DFT results

LDA run on Al3In3N2Sb4 [P3m1] finished: theoretical bandgap energy = 0.00 eV
PET-OMat-S (machine-learned potential) run on IrZr5 [Cmmm], on the lattice of Nb5Ir (remark: without LO-TO splitting) finished: highest Γ-point phonon frequency = 239 1/cm
LDA run on Ni4Pd [I4/m] finished: total magnetic moment per atom = 0.56 μ_B/atom
PBEsol run on beta1-AlCu3 [Fm-3m] finished: mean atomic volume = 12.0 Å^3/atom